DFT results

reaction Al(iPr-amd)(C2H5)2* → Al(C2H5)2* + iPr-amd* on Al/Cu-terminated η2-CuAl(001) (axes b < c < a), iPr-amd: N,N'-diisopropylacetamidinate; rev-vdW-DF2; stretched Al-N bond length in the TS geometry (bond breaking) 2.58 Å; imaginary frequency of the transition state (magnitude, rigid slab) 58 1/cm; Bader charge on the adsorbate in the transition state (net) -0.54 e; ZPE difference between transition state and initial state 0.01 eV